Computed values

compound & symmetry & system & method & result \\
\hline
CaNbO3 & Pnma & (100) surface, 11.3 Å film & r²SCAN & mean distance to the nearest neighbour 2.054 Å; distance between the film's outermost nuclei 10.29 Å; shortest distance between two atoms 1.848 Å \\
ZnTiO₃ & Cmc2₁ & - & MACE-MPA-0 (machine-learned potential) & volume 11.0 Å³ per atom \\